First-principles data

Compound, Space group, Functional, Formation energy [eV per atom]
NaLiBa2Sb2, Pmn21, r²SCAN, -1.1
orthorhombic Zr3CON, "Imm2, No. 44", r²SCAN, -1.9
orthorhombic Rb2CrSe2 (rubidium chromium selenide), "Immm, No. 71", r2SCAN+rVV10, -1.1
trigonal MgInSiSe3, "P-31m, No. 162", r2SCAN+rVV10, -0.8
GeSb3Te5I, R3m, r2SCAN+D4, -0.1
rhombohedral Li3GeSb3Te7, "R3, No. 146", r2SCAN+rVV10, -0.4
tetragonal Zr5F16 (zirconium fluoride), "P4/nnc, No. 126", HSE06, -3.6
tetragonal AlPS4 (aluminum thiophosphate), "P-42c, No. 112", rev-vdW-DF2, -0.6
rhombohedral CeThC2 (cerium thorium carbide), "R-3m, No. 166", r²SCAN, -0.3
triclinic Ba2AgF7 (barium silver fluoride), "P-1, No. 2", r2SCAN+rVV10, -3.0
hexagonal YSiB, "P6_3/mmc, No. 194", r²SCAN, -0.7
YBrF2, R-3m, r2SCAN+rVV10, -3.7
trigonal ZrBe2H2 (zirconium beryllium hydride), "P-3m1, No. 164", r²SCAN, -0.3
Ba2InO3Br, P4/nmm, r²SCAN, -2.5
monoclinic NaAsS2, "P2_1, No. 4", r²SCAN, -0.7
CN, Pnnm, r²SCAN, 0.4
monoclinic RhTeCl, "C2/m, No. 12", vdW-DF3-opt2, -0.6
CsLiHgS2, I-4m2, r2SCAN+rVV10, -1.1
orthorhombic YMn2PN, "Cmcm, No. 63", r²SCAN, -1.1
Na2PdF4, P21/c, r2SCAN+rVV10, -2.3
orthorhombic BaAu2GeS4, "I222, No. 23", r2SCAN+rVV10, -0.9
Y2B3H, Cmcm, r²SCAN, -0.6
tetragonal Hf3GeO8, "I-42m, No. 121", r²SCAN, -3.3
trigonal K2PdC6Sb2, "P-3m1, No. 164", r2SCAN+rVV10, -0.2